Calculated properties

compound & symmetry & system & measured & theory & remark & result \\
\hline
VSnO2 & R-3m & - & - & PBEsol & without LO-TO splitting & highest zone-center phonon 484 cm-1 \\
As$_{2}$SSe$_{2}$ & R-3m, no. 166 & under 8 GPa & As2SSe2 (amorphous) at ambient pressure: optical gap = 1.62 eV (298 K, photon energy where absorption coefficient is about 8 cm-1, optical transmission) & HSE06+D3(BJ) & - & calculated band gap 0.2 eV \\
Hf$_{3}$PN & Cmcm, no. 63 & - & - & optPBE-vdW & - & volume 16 Å³/atom \\
GaCu$_{2}$Fe & Fm-3m, no. 225 & under 6 GPa & - & PBEsol & - & largest spin moment on one atom 2.555 μB \\
YZrGe & I4/mmm & - & - & r²SCAN & - & volume 23 Å³/atom \\
Ni$_{4}$Co$_{2}$FeMn & Pmm2, no. 25 & biaxial ε$_{∥}$ = -1.5%, (001) plane & - & PBEsol & - & density of states within about 0.2 eV of the Fermi level 1.035 states/eV per atom; spin polarisation near the Fermi level -6.23 %; largest spin moment on one atom 2.957 μB; energy relative to the unstrained cell 4.028 meV/atom; mean in-plane stress, positive in tension -4.242 GPa \\
C$_{5}$H$_{5}$ClIN & P2$_{1}$/m, no. 11 & -1.5% strain applied along the [001] axis & - & rVV10 & doubtful & electron effective mass 2.19 m_e \\
tialite (TiAl$_{2}$O$_{5}$) & - & biaxial ε$_{∥}$ = -1.2%, (001) plane & - & SevenNet-0 (machine-learned potential) & - & energy relative to the unstrained cell 3.412 meV/atom; mean in-plane stress, positive in tension -4.405 GPa \\
NbWMoSe6 & P3m1 & - & - & r²SCAN+SOC & - & density of states within about 0.2 eV of the Fermi level 0.310 states/eV per atom \\
V2Ta2Mo3 & C2/m & - & - & PBEsol & - & formation energy -0.1 eV/atom \\
Cd$_{2}$Mg$_{2}$Sr & I4/mmm, no. 139 & - & - & PBEsol & - & formation energy -0.2 eV/atom \\
SnY$_{3}$Mg$_{2}$ & P-3m1, no. 164 & - & - & HSE06 & - & density of states within about 0.2 eV of the Fermi level 0.459 states/eV per atom \\